Within rev-vdW-DF2, the reaction ScCp2Cl* → Sc(cyclo[CCHCHCHCH])CpCl* + H* on Al/Sc-terminated Al3Sc(111) precovered with 2.5 (Cp) per nm² (2.03 nm² cell) (remark: this method missed its lab check on clean surfaces' barriers; the surface itself rearranges; any barrier to entering the layer is left out) is found to have a transition-state energy relative to the gas-phase reactant of 0.20 eV. tetragonal (P42/nmc) Hf0.5Zr0.5O2 with Al on 6.25% of the cation sites and P on 6.25% of the cation sites (stress-free, one quasi-random Hf14Zr14Al2P2O64 cell) was studied in HSE06 (remark: not checked against measurements; the tetragonal cell is distorted, and is tetragonal only on average), where its smallest pseudocubic lattice constant equals 5.037 Å, its intermediate-length cell edge in the pseudocubic setting equals 5.066 Å and its pseudocubic long-axis length equals 5.205 Å. Within HSE06, substitutional W at the Mo site in a freestanding 2H-MoS2 monolayer under a compressive biaxial strain of 2% (remark: such sites, shapes and spins missed their lab check) is found to have a net spin magnetic moment (q = 0) of 0.0 μ_B, a nearest-neighbor W–S distance in charge state 0 of 2.38 Å and a Bader (QTAIM) charge of the W atom, q = 0 of 1.48 e. Within r2SCAN, a Si dangling bond (backed by three Si) with added Br near the interface of SiO2 on Si0.75Ge0.25(001) strained to Si (0.8 Å into the Si0.75Ge0.25 from interface 2) (remark: one site in one model; the site was built around H, so may be tight; a lower structure may be missing; not checked against measurements) is found to have a final-minus-initial energy of the passivation reaction, exchanging atoms with molecular Br2, at EF = Ev + Eg/2 of Si0.75Ge0.25 of -1.42 eV and a reaction energy for defect + HBr → passivated defect + 1/2 H2 (negative if exothermic), Fermi level at midgap of Si0.75Ge0.25 of -0.89 eV. Within r2SCAN, (111) cleavage through a layer of substitutional Bi on Ir sites in Ir [No. 225] (3.91 Bi per nm² or 1 per 4 primitive cells of the plane, neutral cell, cut between atomic planes 2.22 Å apart) (remark: not checked against measurements) is found to have a change in the work of rigid separation from the pure host value, per bismuth atom of -2.16 eV, an ideal cleavage strength (rigid separation) of 30.1 GPa and a relative change in maximum cleavage stress compared with the pristine crystal of -29.1 %. The Cu_Al defect in rhombohedral AlLaO3 (charge -2, atom: O with 1 Al at 1.80 Å, 1 Cu at 2.08 Å and 4 La at 2.40 to 2.88 Å, 2.1 Å from the defect) was studied in PBEsol ΔSCF on r2SCAN geometries (remark: such values missed their lab check), where its ΔEB(O 1s) relative to the perfect crystal equals -0.77 eV. SiHI2 adsorbate on RuSi(110) in the CsCl structure, terminated by both Ru and Si, carrying 12.3 preadsorbed O per nm² (0.97 nm² cell) was studied in optB88-vdW//rev-vdW-DF2 (remark: the same calculation in rev-vdW-DF2 missed its lab check on clean surfaces; the surface itself rearranges; the layer rearranges into a lower form than its reference; the search may have missed a lower arrangement of the layer; may include a further rebuilding of the surface), where its formation energy (gas-phase references: HI, SiH4, H2) equals -1.87 eV and its shift in adsorption energy vs. the clean surface (positive if weaker) equals 1.58 eV. Within HSE06 on r2SCAN geometries, an O atom (bonded to 3 Ga and 1 Zn; to 2 Ga and 1 Zn without the defect; 2.22 Å from the defect) at an O vacancy holding one H (charge +1; as H on metal; the missing O was bonded to 3 Ga; nearest metals Ga at 1.6 Å, Ga at 1.9 Å, Ga at 2.3 Å, Ga at 3.2 Å and Ga at 3.6 Å) in amorphous Ga-Zn oxide (Ga:Zn = 5:1) (remark: such values missed their lab check; a learned potential made the glass; includes a lasting rearrangement of the glass) is found to have a ¹⁷O QCC (C_Q) of 4.22 MHz.